{"formula": "ordinary Si-Si bond with an additional hydrogen atom close to the interface between SiO2 and fully relaxed Si0.25Ge0.75(001)", "case": "0.7 Å deep in Si0.25Ge0.75, measured from interface 2", "xc": "DFT-r2SCAN", "remark": "one site in one model; shallow levels aren't counted; the passivant doesn't stay bonded at the defect; the defect moves or rebonds away from this site; its rebonding leaves an atom further out short of a bond", "stable charge state at the VBM of Si0.25Ge0.75 [e]": 1, "stable charge state for the Fermi level at the Si0.25Ge0.75 conduction band minimum [e]": -1}